Simulation summary

When TiTa5Re10N24 (C2/m, no. 12) (rich: N) is calculated with PBEsol, the γ (most stable face and termination, N-rich limit) is 0.81 J/m² and the N-rich-limit work function ϕ of the energetically favoured termination of the easiest-to-form face is 7.17 eV. When PtReN2 (P-6m2) (rich: N) is calculated with r2SCAN, the γ (most stable face and termination, N-rich limit) is 2.65 J/m² and the N-rich-limit work function ϕ of the energetically favoured termination of the easiest-to-form face is 4.87 eV. We ran r2SCAN on HfW3N6 (P63/mcm, no. 193) (rich: N) and found that its γ (most stable face and termination, N-rich limit) is 1.64 J/m² and its N-rich-limit work function ϕ of the energetically favoured termination of the easiest-to-form face is 4.40 eV. We ran r2SCAN on CuSc7Zr8N16 (Cm, no. 8) and found that its γ (most stable face and termination, N-rich limit) is 1.86 J/m². We ran r2SCAN on Re4CN (P-6m2, no. 187) (rich: N) and found that its γ (most stable face and termination, N-rich limit) is 1.46 J/m².